Calculated properties

We ran MACE-MPA-0 (machine-learned potential) on trigonal MgYPt2Al2 (P-3m1, #164) and found that its formation energy is -1.0 eV per atom.
We ran r2SCAN+D3(BJ)-ATM on cubic MgS2 (Pa-3, #205) and found that its formation energy is -1.2 eV per atom.